{"formula": "Na₂MnSiSe₄", "sg": "P4̄", "xc": "PBEsol+U", "magnetic moment per atom [μB/atom]": 0.00}
{"formula": "V₃S₂Se₄", "sg": "P3m1", "xc": "r²SCAN+D3(BJ)", "magnetic moment per atom [μB/atom]": 0.33}
{"formula": "Ti₂CrIr₂NiGa₂", "sg": "P4̄m2", "xc": "LDA (VWN)", "magnetic moment per atom [μB/atom]": 0.12}
{"formula": "NbCo₄Al₃", "sg": "I4/mmm", "xc": "r²SCAN+SOC", "magnetic moment per atom [μB/atom]": 0.28}
{"formula": "Nb₂VC", "sg": "P6₃/mmc", "xc": "r²SCAN-L", "magnetic moment per atom [μB/atom]": 0.44}
{"formula": "TiMn₂Te₆", "sg": "C2/m", "xc": "rev-vdW-DF2", "magnetic moment per atom [μB/atom]": 0.54}
{"formula": "CuCoPtPd", "sg": "Pmmm", "xc": "PBEsol", "magnetic moment per atom [μB/atom]": 0.66}
{"formula": "FeRhNi₄", "sg": "Amm2", "case": "(001)-plane biaxial strain: +2%, cell clamped out of plane", "xc": "BEEF-vdW", "magnetic moment per atom [μB/atom]": 1.06}
{"formula": "BaRhBiO₆", "sg": "P3̄1c", "xc": "HSE06", "magnetic moment per atom [μB/atom]": 0.22}
{"formula": "Pu₃Ge", "sg": "P4mm", "xc": "r2SCAN", "magnetic moment per atom [μB/atom]": 0.00}
{"formula": "MnN₂Se₂", "sg": "P3̄m1", "xc": "r²SCAN+rVV10+SOC", "magnetic moment per atom [μB/atom]": 0.60}
{"formula": "CoIn₂TiO₆", "sg": "R3", "xc": "r2SCAN", "magnetic moment per atom [μB/atom]": 0.30}
{"formula": "InCdTiCl₆", "sg": "P312", "xc": "WC", "magnetic moment per atom [μB/atom]": 0.11}
{"formula": "CoCu₃In₂", "sg": "Cm", "xc": "HSEsol", "magnetic moment per atom [μB/atom]": 0.28}
{"formula": "CoNi₅Cu₄", "sg": "P4/mmm", "case": "-2.4% uniaxial deformation along [100]", "xc": "PBEsol", "magnetic moment per atom [μB/atom]": 0.29}
{"formula": "Rb2MnBr4", "sg": "I4/mmm", "xc": "PBEsol+SOC", "remark": "not the ground state", "magnetic moment per atom [μB/atom]": 0.71}
{"formula": "UPdSb₂", "sg": "P4/nmm", "case": "+3% biaxial strain parallel to (001)", "xc": "PBEsol", "magnetic moment per atom [μB/atom]": 0.00}
{"formula": "Mn3WO6", "sg": "R-3", "case": "-1% uniaxial strain along [11-20]", "xc": "PBEsol", "remark": "not the ground state", "magnetic moment per atom [μB/atom]": 1.50}
{"formula": "Na₂FeSnS₄", "sg": "Fmm2", "xc": "HSE06", "magnetic moment per atom [μB/atom]": 0.00}
{"formula": "ReTe₂Cl₁₂", "sg": "P1̄", "case": "-1.2% uniaxial deformation along [001]", "xc": "rev-vdW-DF2", "magnetic moment per atom [μB/atom]": 0.20}
{"formula": "BaV3O8", "sg": "P21/m", "xc": "BEEF-vdW", "magnetic moment per atom [μB/atom]": 0.08}
{"formula": "RuCoCuAl", "sg": "P4mm", "case": "+1.5% shear strain between [001] and [110]", "xc": "r2SCAN", "magnetic moment per atom [μB/atom]": 0.55}
{"formula": "VPd3", "sg": "Pm-3m", "case": "+0.5% biaxial strain in the (001) plane", "xc": "PBEsol", "magnetic moment per atom [μB/atom]": 0.31}
{"formula": "RuCo₂Ni", "sg": "Cm", "xc": "optPBE-vdW", "magnetic moment per atom [μB/atom]": 0.69}
{"formula": "FeW₃", "sg": "Fm3̄m", "xc": "AM05", "magnetic moment per atom [μB/atom]": 0.48}
{"formula": "Hf₂TiIrO₈", "sg": "C2/m", "case": "-4.5% biaxial strain parallel to (001)", "xc": "r2SCAN", "magnetic moment per atom [μB/atom]": 0.08}
{"formula": "Nb2Mn2FeAl", "sg": "Cmcm", "xc": "PBEsol", "magnetic moment per atom [μB/atom]": 0.47}
{"formula": "Co₄Al₃Ge", "sg": "P4/mmm", "case": "at 10 GPa", "xc": "MS-B86bl", "magnetic moment per atom [μB/atom]": 0.19}
{"formula": "MnCo₂Al", "sg": "Fm3̄m", "xc": "PBEsol", "magnetic moment per atom [μB/atom]": 1.00, "expt.": "saturation moment per atom 1 μB"}
{"formula": "TaNiCo₄", "sg": "F4̄3m", "xc": "HSE06", "remark": "doubtful: the run may have ended in a false, metastable or unconverged electronic or spin state", "magnetic moment per atom [μB/atom]": 1.15}
{"formula": "CdMnSi", "sg": "P4/nmm", "xc": "r2SCAN", "remark": "not the ground state", "magnetic moment per atom [μB/atom]": 1.08}
{"formula": "PbNiC₂O₆", "sg": "R3̄m", "case": "at 7.5 GPa", "xc": "vdW-DF2", "magnetic moment per atom [μB/atom]": 0.20}